Calculated properties

| compound | space group | system | functional | remark | result |
|---|---|---|---|---|---|
| gaseous W(CO)5(py) | - | py: pyridine | PBE0-D3(BJ) | - | minimum W-C distance from the central atom to a ligand 1.978 Å; r_max(W–C), central atom to ligand 2.036 Å; distance from the central W to the ligand N atom 2.276 Å; intrinsic atomic orbital charge on the central W 0.24 e; q_Bader(W), central atom 1.56 e |
| gaseous W(C2H4)(CO)4⁻ | - | doublet, anion of: tetracarbonyl(ethylene)tungsten | ωB97X-D3(BJ) | - | shortest W–C bond length (central atom to ligand) 1.958 Å; center-to-ligand d_max(W–C) 2.318 Å; smallest ∠(C–W–C) 90 °; maximum bond angle θ(C-W-C) 173 °; smallest C-W-C2H4 angle 89 degrees; largest C-W-C2H4 angle 168 degrees |
| gaseous W(CO)3(NH3)⁺ | - | doublet, cation of: amminetricarbonyltungsten | ωB97X-D3(BJ) | - | shortest W–C bond length (central atom to ligand) 1.948 Å; center-to-ligand d_max(W–C) 2.043 Å; d(W–N) 2.265 Å; smallest ∠(C–W–C) 80 °; maximum bond angle θ(C-W-C) 88 °; smallest angle between W–C and W–N bonds at the same W atom 103 ° |
| gaseous WMe6 | - | name: hexamethyltungsten | ωB97X-D3(BJ) | - | shortest W–C bond length (central atom to ligand) 2.132 Å; center-to-ligand d_max(W–C) 2.170 Å; smallest ∠(C–W–C) 77 °; maximum bond angle θ(C-W-C) 136 ° |
| gaseous W(CO)4(OH2)⁻ | - | doublet, anion of: aquatetracarbonyltungsten | ωB97X-D3(BJ) | - | shortest W–C bond length (central atom to ligand) 1.930 Å; center-to-ligand d_max(W–C) 2.028 Å; distance from central W to ligand O 2.433 Å; smallest ∠(C–W–C) 86 °; maximum bond angle θ(C-W-C) 163 °; smallest angle between W–C and W–O bonds at the same W atom 90 ° |
| gaseous W(iPr)Cl5⁺ | - | doublet, rearranged, cation of: pentachloro(isopropyl)tungsten | ωB97X-D3(BJ) | - | minimum interatomic separation between W and C 3.810 Å; minimum interatomic separation between W and Cl 2.198 Å |
| gaseous W(C2H4)(CO)5 | - | - | PBE0-D3(BJ) | - | minimum W-C distance from the central atom to a ligand 2.001 Å; r_max(W–C), central atom to ligand 2.394 Å; intrinsic atomic orbital charge on the central W 0.28 e; q_Bader(W), central atom 1.52 e |
| gaseous WCp(NO)⁻ | - | quartet, anion of: (cyclopentadienyl)(nitrosyl)tungsten | ωB97X-D3(BJ) | - | shortest W–C bond length (central atom to ligand) 2.370 Å; center-to-ligand d_max(W–C) 2.449 Å; d(W–N) 1.764 Å; angle subtended at W by the cyclopentadienyl ring centre and the N atom 147 ° |
| gaseous WCp(CO)2(NO) | - | - | PBE0-D3(BJ) | - | minimum W-C distance from the central atom to a ligand 1.973 Å; r_max(W–C), central atom to ligand 2.364 Å; distance from the central W to the ligand N atom 1.808 Å; intrinsic atomic orbital charge on the central W 0.64 e; q_Bader(W), central atom 1.64 e |
| gaseous W(CO)3(PH3) | - | name: tricarbonyl(phosphine)tungsten | ωB97X-D3(BJ) | - | shortest W–C bond length (central atom to ligand) 1.918 Å; center-to-ligand d_max(W–C) 2.004 Å; d(W–P) 2.458 Å; smallest ∠(C–W–C) 86 °; maximum bond angle θ(C-W-C) 88 °; smallest angle between W–C and W–P bonds at the same W atom 90 ° |
| gaseous WCp2H | - | name: bis(cyclopentadienyl)hydridotungsten | ωB97X-D3(BJ) | - | shortest W–C bond length (central atom to ligand) 2.223 Å; center-to-ligand d_max(W–C) 2.358 Å; distance from central W to ligand H 1.710 Å; Cnt–W–Cnt angle (Cnt = cyclopentadienyl centroid) 159 °; angle subtended at W by the cyclopentadienyl ring centre and the H atom 100 ° |
| gaseous W(C6H6)(CO)2⁺ | - | doublet, cation of: (benzene)dicarbonyltungsten | ωB97X-D3(BJ) | - | shortest W–C bond length (central atom to ligand) 2.069 Å; center-to-ligand d_max(W–C) 2.331 Å; bond angle ∠(C–W–C) 102 °; C-W-C6H6 angle 128 degrees |
| gaseous W(vtms)(CO)5 | - | vtms: vinyltrimethylsilane | PBE0-D3(BJ) | - | minimum W-C distance from the central atom to a ligand 1.994 Å; r_max(W–C), central atom to ligand 2.430 Å; intrinsic atomic orbital charge on the central W 0.29 e; q_Bader(W), central atom 1.52 e |
| gaseous [WEt5]2 | - | - | PBE0-D3(BJ) | a ground state's spin is unsure | minimum W-C distance from the central atom to a ligand 2.101 Å; r_max(W–C), central atom to ligand 2.150 Å; intrinsic atomic orbital charge on the central W 1.23 e; q_Bader(W), central atom 1.87 e; distance between the two central atoms 5.399 Å |
| WC | P-6m2 | WC-type, uniaxial tension along [10-10], other stress components relaxed | DFT (r2SCAN) | - | min. W-C distance at max. stress (neighbors defined at zero strain) 2.2 Å; longest W-C distance at maximum stress among pairs that are neighbours in the undeformed lattice 2.54 Å |
| gaseous W(C6H6)(CO)3⁺ | - | doublet, cation of: (benzene)tricarbonyltungsten | ωB97X-D3(BJ) | - | shortest W–C bond length (central atom to ligand) 2.034 Å; center-to-ligand d_max(W–C) 2.399 Å; smallest ∠(C–W–C) 83 °; maximum bond angle θ(C-W-C) 95 °; smallest C-W-C6H6 angle 121 degrees; largest C-W-C6H6 angle 129 degrees |
| gaseous WH2Cp2 | - | - | PBE0-D3(BJ) | - | minimum W–C distance between the central atom and the ligands 2.216 Å; longest distance from the central W to a coordinated C 2.33 Å; central W to ligand H bond distance 1.692 Å; IAO charge on the central W 0.70 e; net Bader charge on the W center 1.53 e |
| gaseous W(CO)4(SMe2)⁺ | - | doublet, cation of: tetracarbonyl(dimethyl sulfide)tungsten | ωB97X-D3(BJ) | - | shortest W–C bond length (central atom to ligand) 2.045 Å; center-to-ligand d_max(W–C) 2.066 Å; d(W–S) 2.333 Å; smallest ∠(C–W–C) 90 °; maximum bond angle θ(C-W-C) 179 °; smallest angle between W–C and W–S bonds at the same W atom 90 ° |
| gaseous W(CO)4(CNMe)⁻ | - | doublet, anion of: tetracarbonyl(methyl isocyanide)tungsten | ωB97X-D3(BJ) | - | shortest W–C bond length (central atom to ligand) 1.947 Å; center-to-ligand d_max(W–C) 2.055 Å; smallest ∠(C–W–C) 89 °; maximum bond angle θ(C-W-C) 176 ° |